| crystal | system | theory | remark | energy per atom to break the cluster up completely into isolated adatoms on the surface [eV] |
|---|---|---|---|---|
| a 4-atom Pd cluster on bare Si(100), with buckled dimers (p(2×2)) | lowest form found, unreacted with the surface | DFT-PBEsol | the same calculation in r2SCAN+rVV10 missed its lab check; an atom lies within the surface; includes the cost of raising sunken adatoms to the surface; the intact adatom is only metastable; rests on an intact structure that is metastable against reacting with the surface; the flat form isn't level | 0.05 |